DFT results

r2SCAN+rVV10 run on K₅LiBi₂ (P6₃/mmc, no. 194) finished: quadrupole coupling size (Bi) = 36.1 MHz, highest NQR line (Bi) = 6.02 MHz
r2SCAN run on LaIn2Ga2 (I4/mmm) finished: nearest neighbours (Ga–Ga) = 2.47 Å, nearest neighbours (In–Ga) = 2.83 Å, nearest neighbours (La–Ga) = 3.40 Å
r2SCAN run on Hf₄MoS (C2/m, no. 12) finished: elastic constant (C11) = 212 GPa, elastic constant (C12) = 99.5 GPa, elastic constant (C13) = 90.4 GPa, elastic constant (C22) = 238 GPa, elastic constant (C23) = 80.2 GPa, elastic constant (C33) = 201 GPa
r2SCAN run on Ca₅Ni₂ (C2/c, no. 15) finished: resistivity times mean free path along worst axis = 36.9 ×10⁻¹⁶ Ω m²
r2SCAN with spin–orbit coupling run on CsN3S2O4 (P21/c) finished: valence spin splitting = 0.00 meV, valence spin splitting coefficient α = 0.00 eV Å, conduction spin splitting = 0.00 meV, conduction spin splitting coefficient α = 0.00 eV Å
r2SCAN run on RhIrPt₂ (I-4m2, no. 119) finished: plasma frequency = 7.05 eV, rms Fermi velocity = 4.79 ×10⁵ m/s, resistivity times mean free path = 5.22 ×10⁻¹⁶ Ω m², lowest plasma frequency = 5.50 eV, highest plasma frequency = 7.70 eV, resistivity times mean free path along best axis = 4.54 ×10⁻¹⁶ Ω m²
r2SCAN+U run on Rb₂CuNiO₄ (Fdd2, no. 43) finished: largest spin moment within a sphere = 0.87 μB, best other order less best altermagnet = -1.2 meV per magnetic atom
r2SCAN run on Mg₃Ga₇ (C2/m, no. 12) finished: interband ε2 (3 eV) = 7.9, interband ε2 (5 eV) = 1.8
r2SCAN run on Sr₂Pd₂Zn (Immm, no. 71) finished: colour CIELAB (L*) = 75, colour CIELAB (a*) = -5, colour CIELAB (b*) = 6, colour CIELAB (C*) = 8
r2SCAN run on CaNbIr (P4/nmm, no. 129) finished: unscreened plasma energy of free electrons = 3.97 eV, least unscreened plasma energy over polarisations = 1.92 eV, lowest plasmon = 13.11 eV, sunlight absorbed by an opaque piece = 55 %, daylight through a 10 nm film = 35 %, width of hyperbolic range = 0.00 eV
r2SCAN run on SrPdP₆ (C2/m, no. 12) finished: electron density of states mass = 0.44 m_e, effective density of conduction states at 300 K = 7.2e+18 per cm³, distance to the next conduction band = 0.62 eV, hole mass = 0.38 m_e, hole density of states mass = 0.67 m_e, effective density of valence states at 300 K = 1.4e+19 per cm³
r2SCAN run on Y₂Sc₂C₂N (C2/m, no. 12) finished: volume = 16 Å³ per atom
r2SCAN run on Ca₂MgGa₇ (P-4m2, no. 115) finished: states at the Fermi level = 0.21 per eV per atom
r2SCAN run on Sr₁₄Nb₆O₂₉ (P1, no. 1) finished: hole mass (along [110]) = 5.2 m_e, hole mass (along [1−10]) = 6.7 m_e
r2SCAN run on Y3Co6Al2 (Im-3m) finished: volume = 16 Å³ per atom
r2SCAN run on LaNi₂Sn₂ (I4/mmm, no. 139) finished: states at the Fermi level per eV per atom of its element (La 5d) = 0.94, states at the Fermi level per eV per atom of its element (La 4f) = 0.078, states at the Fermi level per eV per atom of its element (Ni 3d) = 0.83, states at the Fermi level per eV per atom of its element (Sn 5s) = 0.045, states at the Fermi level per eV per atom of its element (Sn 5p) = 0.40